Calculated properties

Compound	Space group	System	Theory	Remark	Result
Ta2C	P-3m1	Ru impurity, rich limits from the elemental reference phases or the onset of spontaneous vacancy formation, neglecting secondary compound phases	optB86b-vdW on r²SCAN geometries	not checked against measurements; a lower, disordered structure isn't counted; this route is in doubt	equilibrium Ea for interstitial diffusion from the ground-state site, Ta-rich 7.01 eV; equilibrium Ea for interstitial diffusion from the ground-state site, C-rich 8.00 eV
HfO2	Pca21	O-site N next to an O-site vacancy, charge 0, spin 1/2, on the O site with 3 Hf at a mean 2.10 Å and the O site with 4 Hf at a mean 2.18 Å, about C1 symmetry, nucleus: Hf with 6 O at 2.06 to 2.26 Å and 1 N at 2.14 Å, 6.39 Å from the atom with the most spin	DFT-HSE06	hardly checked against measurements for such a metal; the electron may be partly the host's own; the orbital term is left out, and may be large; the isotropic part lacks core polarization	principal component of A(¹⁷⁷Hf) with the smallest absolute value 25.2 MHz; ¹⁷⁷Hf HFC principal value Aii (second largest in magnitude) 25.8 MHz; ¹⁷⁷Hf HFC principal value Aii (greatest in magnitude) 28.1 MHz
indium and tantalum co-doped Hf0.5Zr0.5O2, monoclinic P21/c polymorph, 3.12% and 3.12% of cation sites respectively	-	zero stress, one Hf15Zr15InTaO64 special quasirandom structure (SQS)	DFT-HSE06	not checked against measurements	calculated band-gap energy (counting any defect levels) 5.22 eV
wurtzite GaN alloyed with Sr and Ti at 4.17% and 4.17% of the cation sites, respectively	-	zero stress, one Ga44Sr2Ti2N48 special quasirandom structure (SQS)	DFT (LDA)	not checked against measurements	ε11^S (static, ⊥ c) 10.46; static dielectric constant along c at fixed strain 11.74
gaseous Sn(NH2)3	-	name: triamidotin	ωB97X-D3(BJ)	-	Sn partial atomic charge (Hirshfeld) 0.47 e; net Hirshfeld charge per NH₂ group -0.16 e; integrated spin density on the Sn atom (Hirshfeld partitioning) 0.55; Hirshfeld spin population ρs of each NH₂ ligand 0.15
As in place of one Co atom 0.7 Å below the Si-terminated CoSi2(111) surface	-	As relaxes off the site	rev-vdW-DF2	this method missed its lab check on pure metals; the thin clean slab is slightly more stable with its upper planes slid	formation energy of substitutional As on the Co site relative to AsH3(g) − 3/2 H2(g) and ferromagnetic Co(s) 0.19 eV; energy of the impurity at this site relative to the same kind of site 3.8 Å deep (negative means more stable here) -1.27 eV
e + SiHFClI → Cl + SiHFI+ + 2e (dissociative ionization, gas phase)	-	-	PBE0-D3(BJ)//ωB97X-D3(BJ)	not checked against measurements	thermodynamic threshold energy at 0 K 12.46 eV
gaseous Si(NMe2)2(OMe)	-	name: bis(dimethylamido)(methoxo)silicon	binary-encounter-Bethe (BEB) theory on Hartree-Fock orbitals with an ωB97M-V threshold	not checked against measurements	Maxwellian-averaged ionization rate coefficient at an electron temperature of 2 eV 9.1e-16 m³/s; Maxwellian-averaged ionization rate coefficient at an electron temperature of 3 eV 5.3e-15 m³/s; Maxwellian-averaged ionization rate coefficient at an electron temperature of 5 eV 3e-14 m³/s; Maxwellian-averaged ionization rate coefficient at an electron temperature of 10 eV 1.5e-13 m³/s
S_Ru substitutional defect at the Σ7 (321)[-111] symmetric tilt GB in RuAl (CsCl type)	-	solute swapped for a Ru atom 1.3 Å from the plane of the boundary, one per 1.00 nm² of boundary area	DFT-r2SCAN	not checked against measurements; the solute relaxes over 1 Å off that site	energy change on moving the solute from a substitutional site in bulk RuAl to the segregation site -1.04 eV
the reaction Al(CH3)BrCl* → Al(CH3)Cl* + Br* on Al/Sc-terminated Al3Sc(111)	-	-	RPBE//rev-vdW-DF2	this method puts whole depositions too far uphill	surface reaction energy ΔE, each adsorbate in its own cell -0.21 eV
AlNi	Pm-3m	O hopping between interstitial positions, O surrounded by 3 Al and 2 Ni at the rate-determining saddle point for three-dimensional diffusion	DFT-r2SCAN	rough, from a coarse k-mesh	V_rel 9.9 Å3
interstitial carbon in the asymmetric Σ75 52.2° grain boundary (3 -4 0)/(2 -11 10) of body-centred cubic molybdenum	-	rank 2 among 140 sites, lowest MLIP energy first, solute density 0.67 nm⁻²	DFT-r2SCAN	-	shortest carbon-molybdenum distance 2.13 Å; QTAIM (Bader) atomic charge of the C solute -1.47 e; carbon solute atomic volume from Voronoi tessellation 11.2 Å3
bare wurtzite ZnO(10-10)	-	reaction Hf(NEtMe)4 → Hf(NEtMe)3* + NEtMe* (dissociative adsorption), 1.34 nm² cell	r²SCAN+rVV10	this method missed its lab check on barriers; a higher saddle may lie on the way; a lower path may exist; crowded by its periodic images; other bonds change too; the saddle covers only a later part of the step	transition-state energy relative to the adsorbed state 0.58 eV; transition-state energy relative to the separated reactants -3.35 eV; reverse reaction barrier measured from an intermediate 0.49 eV
the reactant complex of the gas-phase insertion SiH3N(CH3)2 + SiH2 → CH3N(CH3)SiH2SiH3	-	singlet	ωB97X-D3(BJ)	-	scissile Si–H bond distance 1.47 Å; Si-H MBO (bond broken on reaction) 0.96; interatomic distance for the Si-Si bond made in the reaction 3.08 Å; Si–Si Mayer bond order (bond formed in the reaction) 0.08; distance between the Si and H atoms that become bonded in the reaction 3.32 Å; MBO(Si–H) for the bond formed during the reaction 0.00
Co(CH3CH(CH3)NCHCHNC(CH3)CH3)(iPr-dad) adsorbed on Al/Co-terminated CoAl(110)	-	iPr-dad: 1,4-diisopropyl-1,4-diazabutadiene	rev-vdW-DF2	the program warned about an electronic state	net Bader charge of the adsorbate -2.79 e; ΔΦ upon adsorption (1 adsorbate per 1.6 nm²) -1.53 eV; highest harmonic vibrational frequency of the adsorbate 3064 cm^-1
monoclinic Ga2O3	-	O-site vacancy, 3-fold Ga-coordinated O site, mean distance 1.91 Å, total magnetic moment 0 μB for q = +2 and 1 μB for q = +1, metastable configuration for q = +2	DD-r²SCAN	one charge is never the lowest (negative U); such values missed their lab check	reorganisation energy λ for q = +2, starting at the q = +1 equilibrium geometry 1.92 eV